DFT-r2SCAN gives the N 1s core level of Ga3InN4 [Cm, monoclinic] (reference: TiN, in space group 225) a binding energy with respect to the top of the valence band of 395.65 eV, a XPS chemical shift of -1.52 eV, an initial-state contribution to the core-level shift of -2.18 eV and a final-state relaxation component of ΔBE of 0.66 eV.